Calculated properties

Q: What does DD-r²SCANH give for Li2ThSnSe4 (P2/m) (-3% biaxial strain in the (001) plane)?
A: The computed direct band gap is 1.516 eV.

Measurements on PbSe (Fm-3m) find a zone-centre TO phonon of 44 cm⁻¹ (NaCl type, 77 K).
Task: estimate the r²SCAN+rVV10 result for rocksalt lead selenide (remark: without LO-TO splitting).
Answer: highest-frequency Γ mode without LO–TO splitting 44 cm⁻¹

Task: estimate the PET-OMAD-S (machine-learned potential) result for ordered CSi1.5Ge2.5 (#160).
Answer: average volume per atom 17 Å3/atom

Task: estimate the r2SCAN result for B2 LuZn (Pm-3m).
Answer: density of states within about 0.2 eV of the Fermi energy 0.653 states/eV per atom, average Fermi velocity 5.246 10⁵ m/s, free-carrier plasma energy averaged over all directions 5.216 eV and product of resistivity and electron mean free path, averaged over directions 10.89 10⁻¹⁶ Ω m²

Q: What does PBEsol give for CuMoV2 (#129) (remark: without LO-TO splitting)?
A: The highest-frequency Γ mode without LO–TO splitting is 302 cm⁻¹.

Q: What does HSE06 give for Sn2CrTiO8 (#71)?
A: The computed electronic band gap is 2.1 eV.

Task: estimate the r2SCAN result for TiBaN2 (#129).
Answer: incompressibility 112 GPa

Task: estimate the WC result for Ga2Ag2LaSr (#164) (+2.4% [11-20] uniaxial strain).
Answer: density of states within about 0.2 eV of the Fermi energy 0.905 states/eV per atom

Task: estimate the r2SCAN result for CuPd2Zn (#225) (+1.6% biaxial strain parallel to (110)).
Answer: frequency of the lowest Γ-point optical mode (negative values denote imaginary frequencies) 145.6 cm⁻¹

Q: What does rVV10 give for WTaSe3S (#6) (+1.5% biaxial strain parallel to (001))?
A: The frequency of the lowest Γ-point optical mode (negative values denote imaginary frequencies) is 64.22 cm⁻¹.

Task: estimate the HSE06 result for Pt2YMg (#225).
Answer: frequency of the lowest Γ-point optical mode (negative values denote imaginary frequencies) 64.21 cm⁻¹

Task: estimate the PET-OMAD-S+D3(BJ) (machine-learned potential) result for Hg4Be2TeSe5 (#8) (-3% biaxial strain parallel to (001)).
Answer: energy difference ΔE with respect to the unstrained lattice 14.88 meV per atom and average in-plane stress (tensile positive) -3.369 GPa

Task: estimate the PBEsol result for Pb3SnSe4 (R-3m).
Answer: frequency of the lowest Γ-point optical mode (negative values denote imaginary frequencies) 39.97 cm⁻¹

Task: estimate the PBEsol result for CdZnPt8Co2 (#139) (at p = 5 GPa).
Answer: density of states within about 0.4 eV of the Fermi energy 0.819 states/eV per atom, spin polarization near E_F -24.79 % and largest local spin magnetic moment μ_spin 1.969 Bohr magnetons

Q: What does r²SCAN+D3(BJ)-ATM give for BaPdZn2Si (I4mm) (+3% shear strain between [110] and [001])?
A: The density of states within about 0.2 eV of the Fermi energy is 0.428 states/eV per atom, the energy difference ΔE with respect to the unstrained lattice is 2.189 meV per atom and the τ_shear is 1.151 GPa.

Task: estimate the r2SCAN result for Y2CuAu (Fm-3m) (remark: without LO-TO splitting).
Answer: highest-frequency Γ mode without LO–TO splitting 165 cm⁻¹

Q: What does r2SCAN give for Pb5SSeTe3 (#160)?
A: The hole effective mass (harmonic mean over directions) is 0.675 m₀.

Task: estimate the PBEsol result for atokite (SnPd3) (+1.2% biaxial strain parallel to (001)).
Answer: frequency of the lowest Γ-point optical mode (negative values denote imaginary frequencies) 106.5 cm⁻¹

Q: What does r2SCAN give for Pt3Co (#12) (+3.6% biaxial strain parallel to (001))?
A: The frequency of the lowest Γ-point optical mode (negative values denote imaginary frequencies) is 74.33 cm⁻¹.

Q: What does HSE12s give for AuRh2Zr (#123) (keeping the ZrRh2Cu lattice)?
A: The computed electronic band gap is 0.0 eV.

Q: What does PBEsol give for Mo2NbHf (#123)?
A: The basal-plane ρλ is 5.702 10⁻¹⁶ Ω m² and the c-axis resistivity scaling figure of merit (ρ_0λ) is 5.867 10⁻¹⁶ Ω m².

Task: estimate the PBEsol result for Ba4P2IBr (#10).
Answer: G_Hill 15.56 GPa, VRH-averaged elastic modulus E 39.63 GPa, Poisson's ratio ν_H in the Hill approximation 0.273, longitudinal acoustic velocity (polycrystalline average) 3.317 km s⁻¹ and shear sound speed (polycrystalline) 1.852 km s⁻¹

Task: estimate the HSE06 result for GaNi2Ca (#194).
Answer: ΔH_f -0.4 eV per atom

Task: estimate the r2SCAN result for Ga3YN4 (R3m).
Answer: crystal density 5.683 g/cm3, mean nearest-neighbour distance 1.979 angstrom, cell length a 3.299 angstrom, c lattice constant 32.94 angstrom and average distance from the Y site to its 4 nearest neighbors 2.185 angstrom